Calculated properties

With B3LYP-D4/C-PCM with 12 explicit outer waters, we obtain for the [As(C<sub>3</sub>H<sub>3</sub>O<sub>4</sub>)<sub>2</sub>(OH)<sub>4</sub>]⁻ anion in water (octahedral, singlet, ligand bound by 2 carboxyl O, protonated at carboxyl O ×2; ligand, in any protonation state: malonate) a mean As–O_carboxyl distance of 1.982 Å, a mean arsenic–oxygen distance for coordinated OH⁻ of 1.804 Å, a number of hydrogen bonds donated to outer-sphere water molecules of 3 and a H-bond count with outer waters (solute as acceptor) of 10.